Crystal  System  Theory  Ce displacement from the ideal lattice site [Å]
aluminum nitride  Ce_Al, uncharged, spin magnetic moment 1 μB  r2SCAN  0.00